r²SCAN gives orthorhombic BaSi<sub>2</sub>O<sub>2</sub>N<sub>2</sub> (Cmc2<sub>1</sub>, no. 36) a 5p orbital population per Ba atom (occupied states) of 5.9, a band center ε_5p − E<sub>VBM</sub> of occupied Ba states of -11.24 eV, a 3p orbital population per Si atom (occupied states) of 1.1, a band center ε_3p − E<sub>VBM</sub> of occupied Si states of -4.42 eV, a 2p orbital population per O atom (occupied states) of 5.3 and a band center ε_2p − E<sub>VBM</sub> of occupied O states of -2.30 eV.
r²SCAN gives Pb2Pa2O7 (Cmmm) a 6s orbital population per Pb atom (occupied states) of 1.8, a band center ε_6s − E<sub>VBM</sub> of occupied Pb states of -5.52 eV, a 6p orbital population per Pb atom (occupied states) of 0.9, a band center ε_6p − E<sub>VBM</sub> of occupied Pb states of -3.33 eV, a 6d orbital population per Pa atom (occupied states) of 1.5 and a band center ε_6d − E<sub>VBM</sub> of occupied Pa states of -3.63 eV.
r²SCAN predicts that monoclinic RbP<sub>2</sub>IO<sub>8</sub> (C2/m, no. 12) has a 2p orbital population per O atom (occupied states) of 4.9 and a band center ε_2p − E<sub>VBM</sub> of occupied O states of -3.28 eV.
r²SCAN predicts that tetragonal La<sub>2</sub>Ni<sub>2</sub>Al (P4/mbm, no. 127) has a 5d orbital population per La atom (occupied states) of 2.4, an occupied La 5d band centre relative to E<sub>F</sub> of -2.19 eV, a 4f orbital population per La atom (occupied states) of 0.2, an occupied La 4f band centre relative to E<sub>F</sub> of -1.43 eV, a 3d orbital population per Ni atom (occupied states) of 8.9 and an occupied Ni 3d band centre relative to E<sub>F</sub> of -1.78 eV.
r²SCAN gives pyrochlore Ho<sub>2</sub>Ru<sub>2</sub>O<sub>7</sub> a 5d orbital population per Ho atom (occupied states) of 1.1, a band center ε_5d − E<sub>VBM</sub> of occupied Ho states of -4.75 eV, a 4d orbital population per Ru atom (occupied states) of 5.8, a band center ε_4d − E<sub>VBM</sub> of occupied Ru states of -3.62 eV, a 2p orbital population per O atom (occupied states) of 4.9 and a band center ε_2p − E<sub>VBM</sub> of occupied O states of -4.32 eV.
r²SCAN predicts that cubic BaAuGa (P2<sub>1</sub>3, no. 198) has a 5p orbital population per Ba atom (occupied states) of 6.0, an occupied Ba 5p band centre relative to E<sub>F</sub> of -14.06 eV, a 5d orbital population per Au atom (occupied states) of 9.6, an occupied Au 5d band centre relative to E<sub>F</sub> of -4.92 eV, a 4s orbital population per Ga atom (occupied states) of 1.6 and an occupied Ga 4s band centre relative to E<sub>F</sub> of -6.09 eV.
r²SCAN predicts that orthorhombic Gd<sub>2</sub>HfO<sub>5</sub> (Pnma, no. 62) has a 2p orbital population per O atom (occupied states) of 4.9 and a band center ε_2p − E<sub>VBM</sub> of occupied O states of -1.80 eV.
r2SCAN+U predicts that orthorhombic MnCr<sub>2</sub>NbO<sub>8</sub> (Cmmm, no. 65) has a 3d orbital population per Mn atom (occupied states) of 4.8, a band center ε_3d − E<sub>VBM</sub> of occupied Mn states of -4.76 eV, a 3d orbital population per Cr atom (occupied states) of 4.0, a band center ε_3d − E<sub>VBM</sub> of occupied Cr states of -2.83 eV, a 4d orbital population per Nb atom (occupied states) of 2.4 and a band center ε_4d − E<sub>VBM</sub> of occupied Nb states of -4.93 eV.
r²SCAN predicts that orthorhombic Ni<sub>2</sub>Pt<sub>3</sub>Ge (Cmmm, no. 65) has a 3d orbital population per Ni atom (occupied states) of 8.8, an occupied Ni 3d band centre relative to E<sub>F</sub> of -1.86 eV, a 5d orbital population per Pt atom (occupied states) of 9.0, an occupied Pt 5d band centre relative to E<sub>F</sub> of -3.84 eV, a 4s orbital population per Ge atom (occupied states) of 1.5 and an occupied Ge 4s band centre relative to E<sub>F</sub> of -9.75 eV.
r²SCAN predicts that Cr5GeB2 (I4/mcm) has a 3d orbital population per Cr atom (occupied states) of 5.1, an occupied Cr 3d band centre relative to E<sub>F</sub> of -2.62 eV, a 4s orbital population per Ge atom (occupied states) of 1.3, an occupied Ge 4s band centre relative to E<sub>F</sub> of -10.18 eV, a 4p orbital population per Ge atom (occupied states) of 3.1 and an occupied Ge 4p band centre relative to E<sub>F</sub> of -4.20 eV.
r2SCAN+rVV10 predicts that beta-Po has a 6p orbital population per Po atom (occupied states) of 4.0 and an occupied Po 6p band centre relative to E<sub>F</sub> of -3.10 eV.
r²SCAN predicts that AgSbSe2F6 (C2/c) has a 4d orbital population per Ag atom (occupied states) of 9.9, a band center ε_4d − E<sub>VBM</sub> of occupied Ag states of -1.75 eV, a 5s orbital population per Sb atom (occupied states) of 0.6, a band center ε_5s − E<sub>VBM</sub> of occupied Sb states of -10.28 eV, a 5p orbital population per Sb atom (occupied states) of 0.8 and a band center ε_5p − E<sub>VBM</sub> of occupied Sb states of -7.12 eV.